Simulation summary

Q: What does MACE-MPA-0 (machine-learned potential) give for tetragonal HfVO₄ in P4̄m2?
A: The volume per atom is 10 A^3/atom.

Q: What does DFT (PBE) give for NiAuMg2 in P4/mmm (-1% biaxial strain in the (110) plane)?
A: The volume per atom is 16 A^3/atom.

Task: estimate the DFT (PBE) result for La2YLuO6 in P3m1 (+1.5% uniaxial strain along [11-20]).
Answer: volume per atom 15 A^3/atom

Task: estimate the DFT (PBE) result for orthorhombic Ta₅V₃N₈ in Fmm2.
Answer: volume per atom 10 A^3/atom